Calculated properties

| formula | system | functional | remark | result |
|---|---|---|---|---|
| (2×1)-reconstructed Si(100) surface with each dimer atom capped by a single F | etch step (*Si)2(*SiF)SiF + HF(g) → (*Si)2SiF2 + *SiHF (HF breaking the Si-Si dimer bond; biaxially strained by +2%), 1.23 nm² cell | r²SCAN+rVV10 | its k-points omit Γ, so the gap may be too wide | vacuum-aligned HOMO level of the starting slab -6.90 eV; pre-reaction lowest unoccupied energy level of the slab with respect to vacuum -5.51 eV |
| a-SiO2 at a surface coverage of 4.1 OH/nm² | reaction O-H* + SiH3Me → O-SiH2Me* + H2 (first ligand exchange), 1.45 nm² cell | r²SCAN+rVV10 | one patch of a glass that a learned potential made | position of the slab's highest filled level on the vacuum scale following the reaction and release of any volatile product -7.99 eV; post-reaction slab LUMO (vs. vacuum, any volatile product removed) -1.79 eV; shift in the cell's dipole toward the vacuum after the step and purge of any gaseous product, referenced to the pre-step surface 0.10 e Å |
| hydroxylated m-HfO2(-111) (2.3 terminal and 2.3 bridging OH nm⁻²) after exchange of 4.6 OH nm⁻² for Cl | 1.31 nm² cell | HSE06//r²SCAN+rVV10 | - | E_HOMO of the slab (vs. vacuum level) -8.21 eV; lowest unoccupied state of the slab, referenced to the vacuum level -2.78 eV |
| (0001) surface of β-Si3N4 bearing 6.0 NH2 and 6.0 NH per nm², after 6.0 NH2 per nm² were replaced by Cl | 1.50 nm² cell | r²SCAN+rVV10 | - | E_HOMO of the slab (vs. vacuum level) -6.45 eV; lowest unoccupied state of the slab, referenced to the vacuum level -1.81 eV |
| OH/H-terminated Si0.5Ge0.5(100) (OH on Si and H on Ge in each dimer, alternating sides of the row) | etch step (*Ge)(*GeH)(*Si)Si(OH) + H2O(g) + H2O(g) → (*Ge)(*Si)Si(OH)2 + *GeH2 + H2O(g) (H2O breaking the Si-Ge dimer bond, with a second H2O as the proton's relay), at the Si that starts bonded to O at 1.66, Si at 2.36, Ge at 2.40 and Ge at 2.46 Å, whose 2.46 Å bond breaks, 1.22 nm² cell | r²SCAN+rVV10 | its k-points omit Γ, so the gap may be too wide; one random arrangement of the alloy | vacuum-aligned HOMO level of the starting slab -4.73 eV; pre-reaction lowest unoccupied energy level of the slab with respect to vacuum -3.24 eV; highest occupied eigenvalue of the reacted slab, referenced to the vacuum level, with no gas-phase products present -4.78 eV |